We ran optB88-vdW on a neutral H interstitial defect in potassium hexachloroniobate(IV) (P-3m1) (27-atom supercell, referenced to the pure elements) (remark: doubtful: it includes the strain energy of another functional's geometry) and found that its ΔEf is 0.51 eV.